crystal, space group, case, method, calculated band gap [eV]
ordered In₀.₇₅Ga₀.₂₅Se, P3m1, (0001) in-plane biaxial strain of -0.5%, HSE06@PBE, 1.02
NiTaO₄, Cmmm, -, DFT-PBE, 0.00